{"compound": "CdLiCsSe2", "space_group": "I-4m2, no. 119", "method": "r²SCAN", "volume [Å³ per atom]": 28.8}
{"compound": "Pt4La4SbP3", "space_group": "Imm2, no. 44", "method": "MACE-MPA-0 (machine-learned potential)", "formation energy [eV per atom]": -1.34}